Simulation summary

Compound & Symmetry & Case & Functional & Remark & Result \\
\hline
SrZn2Ge2 & P4/nmm & (100) surface, 8.7 Å film & HSE12s & - & average DOS within approximately ±0.2 eV of the Fermi level 0.271 states/eV per atom \\
Fe$_{2}$PdNi$_{6}$ & - & (001) thin film, about 7 Å thick (on the ordered crystal's own axes), with Mn for the outermost Ni & GGA-PBEsol & - & average DOS within approximately ±0.2 eV of the Fermi level 0.767 states/eV per atom; electron spin polarization in an energy window around E$_{F}$ -42.93 %; maximum site-projected spin moment 3.867 μ_B \\
Ag$_{3}$CuAl$_{2}$ & - & (110) thin film, about 9 Å thick (on the ordered crystal's own axes), with Pt for the outermost Ag & GGA-PBEsol & doubtful & average DOS within approximately ±0.2 eV of the Fermi level 0.274 states/eV per atom \\
ordered Ba$_{0.5}$Sr$_{0.5}$PtGa & P$\bar{3}$m1, trigonal & - & r²SCAN+SOC & - & average DOS within approximately ±0.2 eV of the Fermi level 0.540 states/eV per atom \\
Rh$_{8}$Sn & I4/mmm, tetragonal & (1 1 0)-oriented surface, 11.5 Å film & LDA (VWN) & - & average DOS within approximately ±0.2 eV of the Fermi level 1.580 states/eV per atom \\
Ag$_{4}$Cu & R$\bar{3}$m, rhombohedral & (0001)-oriented surface, 11.4 Å film & LDA & - & average DOS within approximately ±0.2 eV of the Fermi level 0.275 states/eV per atom \\
Ca2MgNi2 & Immm & - & WC & - & average DOS within approximately ±0.2 eV of the Fermi level 0.491 states/eV per atom \\
NiCuAl & Cmcm & - & GGA-PBEsol & - & average DOS within approximately ±0.2 eV of the Fermi level 0.284 states/eV per atom \\
Sc3Se2S2 & C2/m & (110) surface, 3.5 Å film & GGA-PBEsol & doubtful: a missing or small moment may come from starting with too little spin, or none & average DOS within approximately ±0.2 eV of the Fermi level 0.860 states/eV per atom \\
CrRu$_{3}$ & Imm2, orthorhombic & (1 0 0)-oriented surface, 6.7 Å film & r²SCAN+rVV10 & doubtful: the cells may be in different spin or electronic states, so their differences needn't come from the stated change & average DOS within approximately ±0.2 eV of the Fermi level 1.004 states/eV per atom \\
ordered Hf$_{0.5}$Ti$_{0.5}$VO$_{4}$ & Cmmm, orthorhombic & (1 0 0)-oriented surface, 9.7 Å film & BEEF-vdW & - & average DOS within approximately ±0.2 eV of the Fermi level 0.179 states/eV per atom; electron spin polarization in an energy window around E$_{F}$ 99.73 %; maximum site-projected spin moment 1.106 μ_B \\
Sc$_{3}$Ru$_{2}$Au & P4/mmm, tetragonal & (1 1 0)-oriented surface, 9.2 Å film & r²SCAN+SOC & - & average DOS within approximately ±0.2 eV of the Fermi level 0.648 states/eV per atom \\